A sheet of Sb2SeTe2 (uniaxial ε = -1% along the shortest lattice translation) was studied in PBE+D3(BJ)+SOC (remark: doubtful), where its electron affinity equals 4.77 eV.

A sheet of SnPbO2 was studied in revPBE (remark: doubtful), where its electron affinity equals 3.04 eV.

A sheet of Sn2S3Se was studied in DFT (PBEsol) (remark: doubtful), where its electron affinity equals 5.19 eV.

Within TPSS, a sheet of MoWS4 (both in-plane lattice constants changed by +2.25%) is found to have an electron affinity of 4.38 eV.

Within DFT (PBEsol), a sheet of Sn2TiZrS8 is found to have an electron affinity of 5.77 eV.

A sheet of GeSc2Te4 (uniaxial ε = +0.8% along the shortest lattice translation) was studied in WC, where its electron affinity equals 4.56 eV.

A sheet of germanium(II) telluride was studied in DFT-LDA, where its electron affinity equals 3.67 eV.

Within rSCAN, a sheet of MoWSeS2Te (uniaxial ε = +0.8% along the shortest lattice translation) (remark: doubtful) is found to have an electron affinity of 4.60 eV.

A sheet of PtZrS2Se2 (in-plane uniaxial ε = +1.5%, ⊥ shortest lattice translation) was studied in TPSS (remark: doubtful), where its electron affinity equals 4.80 eV.

A sheet of gallium monotelluride (both in-plane lattice constants changed by -2%) was studied in DFT (PBEsol), where its electron affinity equals 3.76 eV.

Within r2SCAN meta-GGA, a sheet of CrVCl6 (in-plane uniaxial ε = +1%, ⊥ shortest lattice translation) is found to have an electron affinity of 5.76 eV.

A sheet of Ga5InTe6 (both in-plane lattice constants changed by +2.4%) was studied in DFT (PBEsol), where its electron affinity equals 3.80 eV.

Within HSE06@PBE, a sheet of Ga2TeSe (remark: doubtful) is found to have an electron affinity of 3.53 eV.

Within HSE03, a sheet of GaInS2 (at the lattice parameters of InGaSe2) is found to have an electron affinity of 4.89 eV.

A sheet of GeSnSe4 was studied in r2SCAN meta-GGA, where its electron affinity equals 5.52 eV.

Within DFT-LDA, a sheet of BiSb3Se6 is found to have an electron affinity of 5.23 eV.

A sheet of molybdic anhydride (both in-plane lattice constants changed by -2%) was studied in r2SCAN meta-GGA, where its electron affinity equals 6.92 eV.

A sheet of stannic sulfide (both in-plane lattice constants changed by +3%) was studied in PBE+D3(BJ), where its electron affinity equals 5.32 eV.

Within DFT-LDA, a sheet of ScSbSeTe2 (both in-plane lattice constants changed by +2%) (remark: doubtful) is found to have an electron affinity of 4.32 eV.

A sheet of ZrSSe was studied in DFT (PBEsol) (remark: doubtful), where its electron affinity equals 5.18 eV.

A sheet of molybdenum(IV) telluride was studied in DFT-LDA, where its electron affinity equals 3.90 eV.

A sheet of As was studied in HSE06@PBE, where its electron affinity equals 3.53 eV.

Within DFT-LDA, a sheet of CoAlP2S6 is found to have an electron affinity of 4.03 eV.

Within PBE0@PBE, a sheet of corrosive sublimate is found to have an electron affinity of 4.26 eV.